Simulation summary

Calculations on a Mo atom (in Cl4Mo; bonded to 4 Cl, and to 2 O of the surface) of reacted MoCl5 (split into Cl4Mo (on Mo and O) and Cl (on Mo)) on Mo(110) with half a monolayer of O adsorbed at three-fold hollows in a (2×1) pattern (adsorbed at a surface density of 0.89 × 10¹⁴ per cm²) with r2SCAN on r2SCAN+rVV10 geometries (remark: other products may be lower) yield a Mo Bader charge (ground state) of 1.86 e, a Bader charge of Mo with the core hole (hole charge included) of 1.60 e, a ground-state spin moment on the molybdenum atom of -1.92 μB, a local spin moment of Mo in the presence of the core hole of -2.55 μB and an adsorbate Bader electron gain in the core-hole state (overstates charge transfer) of 1.07.